DFT results

Calculations on a periodically repeated stack of (100)-oriented TiO2 and SiO2 layers on a common anatase lattice (2 and 1 cation planes in turn, stress-free, space group P1, the ideal anatase cell's axes, single domain at 0 K and fixed strain) with PBEsol (remark: the same calculation in r2SCAN+rVV10 missed its lab check) yield a lowest principal static permittivity of 21.7, a middle principal static permittivity of 28.8 and a highest principal static permittivity of 37.0.

With LDA, we obtain for Zr-site-substituted SrZrO3 in the perovskite structure (1 Ge per 8 f.u.) (stress-free, space group P-1, pseudocubic axes a ≤ b ≤ c, single domain at 0 K and fixed strain) (remark: the same calculation in r2SCAN+rVV10 missed its lab check) a lowest principal static permittivity of 30.2, a middle principal static permittivity of 30.4 and a highest principal static permittivity of 45.9.

With PBEsol, we obtain for perovskite BaTiO3 with 4 Sr for Ba and 4 Hf for Ti in 8 formula units (one quasi-random cell, stress-free, space group P1, pseudocubic axes a ≤ b ≤ c, single domain at 0 K and fixed strain) (remark: the same calculation in r2SCAN+rVV10 missed its lab check; the cell is polar, so this may be a frozen ferroelectric's response) a lowest principal static permittivity of 51.4, a middle principal static permittivity of 62.3 and a highest principal static permittivity of 72.1.

Calculations on KNbO3 (perovskite) ((111) film at +2% biaxial strain, space group Cm, pseudocubic axes a ≤ b ≤ c, single domain at 0 K and fixed strain) with LDA (remark: the same calculation in r2SCAN+rVV10 missed its lab check; the cell is polar, so this may be a frozen ferroelectric's response) yield a lowest principal static permittivity of 33.3, a middle principal static permittivity of 48.5 and a highest principal static permittivity of 63.0.